{"formula": "ordered Hg0.5Cd0.5As2", "sg": "F222", "xc": "r2SCAN+rVV10", "magnetic moment [μB/atom]": 0.00}
{"formula": "Ga2AlN3", "sg": "Imm2", "xc": "HSE06", "magnetic moment [μB/atom]": 0.00}
{"formula": "ZnSbO3Cl", "sg": "R-3", "xc": "r2SCAN+rVV10", "magnetic moment [μB/atom]": 0.00}
{"formula": "NaAgSc6I12", "sg": "R-3", "xc": "r2SCAN+rVV10", "magnetic moment [μB/atom]": 0.00}
{"formula": "Fe5Co9NiSi5", "sg": "Pmn21", "xc": "r2SCAN", "remark": "the magnetic order is undecided", "magnetic moment [μB/atom]": 1.44}
{"formula": "Y5Pt3", "sg": "P63/mcm", "xc": "r2SCAN", "magnetic moment [μB/atom]": 0.00}
{"formula": "PdPtBi2Sb2", "sg": "P21", "xc": "r2SCAN", "magnetic moment [μB/atom]": 0.00}
{"formula": "Ti4AlSb2", "sg": "I4/mcm", "xc": "r2SCAN", "remark": "the magnetic order is undecided", "magnetic moment [μB/atom]": 0.53}
{"formula": "Li2ZrN2", "sg": "P-3m1", "xc": "r2SCAN+D4", "magnetic moment [μB/atom]": 0.00}
{"formula": "Hf3Ta2Si3B", "sg": "P63/mcm", "xc": "r2SCAN", "magnetic moment [μB/atom]": 0.00}
{"formula": "Y2Ag2In", "sg": "P4/mbm", "xc": "r2SCAN", "magnetic moment [μB/atom]": 0.00}
{"formula": "purple plague (AuAl2)", "xc": "revTPSS", "magnetic moment [μB/atom]": 0.00}
{"formula": "CuZn3B6O13", "sg": "Cm", "xc": "r2SCAN+U", "remark": "the magnetic order is undecided", "magnetic moment [μB/atom]": 0.04}
{"formula": "Hf2OsAl3", "sg": "P63/mmc", "xc": "r2SCAN", "remark": "the magnetic order is undecided", "magnetic moment [μB/atom]": 0.05}
{"formula": "NaTeO3", "sg": "R3", "xc": "r2SCAN+rVV10", "magnetic moment [μB/atom]": 0.00}
{"formula": "MgMnSi", "sg": "P4/nmm", "xc": "r2SCAN", "magnetic moment [μB/atom]": 0.00}